DFT results

Compound	Space group	Theory	Result
Al1 Ga2 Mn1 Se6	C2/c, no. 15	r²SCAN	worst-axis ρ0λ 233 ×10⁻¹⁶ Ω m²; transport spin polarization 100 %
TiVCo2	P4/mmm	r²SCAN	saturation magnetisation μ_0M_s 0.69 T; electron spin polarisation at εF 72 %